Simulation summary

| Compound | Space group | Case | Method | Remark | Top optical phonon [cm-1] |
|---|---|---|---|---|---|
| ISeY | Pmmn | -1% isotropic strain within the (001) plane | rVV10 | without LO-TO splitting | 205 |
| Ga3InP4 | P3m1 | - | GGA-PBEsol | without LO-TO splitting | 377 |
| Nb4Pt | Fmmm | - | GGA-PBEsol | without LO-TO splitting | 211 |
| V4InC2Sb | P-6m2 | - | GGA-PBEsol | without LO-TO splitting | 689 |